First-principles data

## uncovered (110) face of molybdenum, S atom (bonded to H and C, and to 2 Mo of the surface) of intact adsorbed MeSH, θ = 0.89 nm⁻²
r2SCAN ΔSCF on r2SCAN+rVV10 geometries results
remark: its lab check passed, but had no case like this; at best metastable, as a reacted form is lower
S 2p3/2 binding energy (referenced to the Fermi level, calibrated to one measured line): 164.13 eV

## F-substituted β-Si3N4(0001) (6.0 F/nm² and 6.0 NH/nm² before substitution, 2.0 N/nm² removed, 3 F added per N removed), removal of one surface atom as SiF4(g), 1.50 nm² surface cell
RPBE//r2SCAN+rVV10 results
remark: not checked against measurements; a rebuilt layer, which a real surface needn't reach; an upper bound
removal energy of the most easily removed site found, with surface species providing any ligands: 2.80 eV

## amorphous oxide with a metal composition of In:Ga:Zn = 2:1:3, O atom (bonded to 1 In and 3 Zn; 3.97 Å from the defect) at an O vacancy holding one H (charge +1; as H on metal; the missing O was bonded to 2 In and 2 Zn; nearest metals In at 1.9 Å, Zn at 1.9 Å, In at 2.4 Å, Zn at 2.4 Å and Zn at 3.7 Å)
LAK on r2SCAN geometries results
remark: such values missed their lab check; a learned potential made the glass
nuclear quadrupole coupling constant C_Q of ¹⁷O: -1.77 MHz

## (N, F) co-doped CaTiO3 perovskite (1 N and 1 F on O sites per 8 f.u.), zero-stress geometry in P1, lowest-energy atomic arrangement found, axes chosen so that apc ≤ bpc ≤ cpc
PBEsol results
remark: not checked against measurements
unit-cell edge length a: 3.791 Å
cell parameter along the b axis: 3.802 Å
cell length c: 3.851 Å
Vf.u.: 55.50 Å³
average cation–anion–cation bond angle between linked octahedra: 153.2 °
maximum deviation from 90° of the angles between lattice vectors: 1.1 °

## α-Al2O3 [R-3c], vacancy of O next to interstitial H, charge 0, spin 1/2, about C1 symmetry
PBEsol on HSE06 geometries results
remark: this charge is never the stable one
N↑ − N↓ summed over all Al atoms: 0.49 electrons
N↑ − N↓ summed over all H atoms: 0.22 electrons
N↑ − N↓ summed over all O atoms: 0.29 electrons

## the gas-phase dissociative electron attachment e⁻ + Si(vinyl)F → Si(vinyl) + F⁻
PBE0-D3(BJ)//ωB97X-D3(BJ) results
remark: not checked against measurements
0 K thermochemical threshold energy: 2.83 eV

## substrate-free HfO2 film 8 cation layers thick, cut parallel to the (112) plane of the tetragonal P42/nmc crystal, planes indexed using lattice constants 3.6, 3.6, 5.2 Å, after adsorption of 3 HCl on each face of the 36 Å² cell
r2SCAN+rVV10 results
remark: not checked against measurements; it may have no barrier to the lower form; only metastable
deviation of the cation interplanar spacing d_1,2 from its bulk value (planes indexed from the surface, averaged over the two film surfaces): -1.5 %
deviation of the cation interplanar spacing d_2,3 from its bulk value (planes indexed from the surface, averaged over the two film surfaces): -1.5 %
deviation of the cation interplanar spacing d_3,4 from its bulk value (planes indexed from the surface, averaged over the two film surfaces): 2.1 %
deviation of the cation interplanar spacing d_4,5 from its bulk value (planes indexed from the surface, averaged over the two film surfaces): -2.5 %

## single gas-phase pair of neutral Cu and Ir atoms, most stable electronic state found within the spin-unrestricted approach
scalar-relativistic LDA results
remark: unlike r2SCAN's
net number of unpaired spins at a separation of 1.6 Å: 0.00

## SnHCl2 + H⁻ channel of DEA to gaseous SnH2Cl2
ωB97M-V//ωB97X-D3(BJ) results
remark: not checked against measurements
0 K thermochemical threshold energy: 2.27 eV

## free-standing (110) film of 7 cation layers cut from zinc blende (F-43m) GaN, bare slab, Miller indices for a 4.5 × 4.5 × 4.5 Å cell
r2SCAN+rVV10 results
remark: not checked against measurements
γ_surf (mean of both faces): 2.26 J/m²
energy difference ΔE relative to the bulk P63mc wurtzite polymorph: 590.2 meV per cation
energy of the crystal that it was cut from relative to the bulk wurtzite (P63mc) phase: 13.6 meV per cation
absolute vacuum-level difference between the two surfaces: 0.00 eV

## rutile GeO2, interstitial As diffusion, path: the lowest for long-range travel along one line, charge +3
HSE06 results
remark: not checked against measurements
migration barrier: 1.96 eV

## amorphous HfSiO4 network, one H2O molecule, at the saddle point of the bottleneck found in one amorphous cell, encircled by 2 Hf, 5 Si and 7 O atoms, centered 1.46 Å from the closest unperturbed network atom, H and O making the closest contact at 1.60 Å
r2SCAN+rVV10 results
remark: a learned potential made the glass; for the intact gas, which may also react with the glass; a lower path may be missing
highest harmonic eigenfrequency of the guest with the glass immobilised: 3740 cm⁻¹
2nd highest harmonic eigenfrequency of the guest with the glass immobilised: 3310 cm⁻¹
harmonic wavenumber ν̃ of the 3rd highest guest mode in a rigid glass matrix: 1640 cm⁻¹
harmonic wavenumber ν̃ of the 4th highest guest mode in a rigid glass matrix: 980 cm⁻¹
harmonic wavenumber ν̃ of the 5th highest guest mode in a rigid glass matrix: 690 cm⁻¹
harmonic wavenumber ν̃ of the 6th highest guest mode in a rigid glass matrix: 450 cm⁻¹

## an extra Li atom in amorphous Si2N2O, charge +1, Fermi level at mid-gap, mean over cells' lowest sites
HSE06 on r2SCAN geometries results
remark: not checked against measurements; a learned potential made the glass; the guest binds to a flaw of the glass in some cells
incorporation energy relative to an isolated Li atom: -3.16 eV

## surface step Ti(C2H5)F3* + H* → TiF3* + C2H6* on γ-TiAl(110) terminated by Al
harmonic transition-state theory on RPBE//rev-vdW-DF2 results
remark: a much lower path may exist
log10 of the site-normalized forward rate constant in s⁻¹ at unit coverages, 200 °C: 3.0
log10 of the site-normalized forward rate constant in s⁻¹ at unit coverages, 300 °C: 4.9
log10 of the site-normalized forward rate constant in s⁻¹ at unit coverages, 400 °C: 6.3

## vapor-phase conversion of AlCl3 and Si2H6 into AlHCl2 and SiH3SiH2Cl by exchange of ligands
CCSD(T)//ωB97X-D3(BJ) results
remark: not checked against measurements
ΔH‡ (298 K, singlet path, vs. separated reactants): 70.0 kJ mol⁻¹

## single gas-phase pair of neutral I and Pt atoms, lowest-energy state found, zero impact parameter, as a function of c.m. collision energy
scalar-relativistic r2SCAN results
remark: not checked against measurements
r_min(E = 300 eV): 1.024 Å
r_min(E = 1000 eV): 0.769 Å
r_min(E = 3000 eV): 0.566 Å